Calculated properties

amorphous GeSe2, reaction Se-Se + HCl → Se-Cl + H-Se of one molecule with one Se-Se bond, at one 2.35 Å bond picked as typical, with the attacked Se bonded to 1 Se and 1 Ge, and the leaving Se to 1 Se and 1 Ge at an angle of 96° to the bond, in the product
functional: r2SCAN+rVV10
remark: a learned potential made the glass; the attacked bond doesn't fully break
Bader charge on the attacked Se atom: 0.00 e
Bader charge q(Se) of the leaving atom: -0.08 e
Bader charge of the chlorine from the molecule: -0.46 e
Bader charge q(H) of the transferred atom: -0.03 e

amorphous-phase As2Se3, reaction Se-Se + HCl → Se-Cl + H-Se of one molecule with one Se-Se bond, at one 2.35 Å bond picked for a low transition state and for a low product, with the attacked Se bonded to 1 Se and 1 As, and the leaving Se to 1 Se and 1 As at an angle of 92° to the bond, in the product
functional: r2SCAN+rVV10
remark: a learned potential made the glass
Bader charge on the attacked Se atom: 0.05 e
Bader charge q(Se) of the leaving atom: -0.07 e
Bader charge of the chlorine from the molecule: -0.45 e
Bader charge q(H) of the transferred atom: -0.06 e